| Formula | Symmetry | Theory | Result |
|---|---|---|---|
| V-W compound VW₂ | No. 139 | r²SCAN | C_abs/V of a small sphere in water (400–700 nm) 11 μm²/μm³; C_abs/V of a small sphere in water (700–1350 nm) 4.3 μm²/μm³ |
| strontium calcium zinc silicide (SrCa₂Zn₂Si₂) | No. 166 | r²SCAN+rVV10 | shear modulus of elasticity 28.5 GPa; E 69.5 GPa; Poisson ratio (ν) 0.22; theoretical density 3.23 g/cc; incompressibility K 38.7 GPa; universal elastic anisotropy index 2.3 |
| C₇H₇BrN₂O | No. 2 | r²SCAN+rVV10 | shortest H–N distance 1.04 Å; shortest C–H distance 1.08 Å; shortest C–O distance 1.21 Å; shortest C–N distance 1.35 Å; shortest H–Br distance 2.21 Å |
| Ag-Al-Sn compound Ag₁₂Al₃Sn | No. 123 | r²SCAN | imaginary part of the interband dielectric function at 3 eV 7.5; imaginary part of the interband dielectric function at 5 eV 4.5 |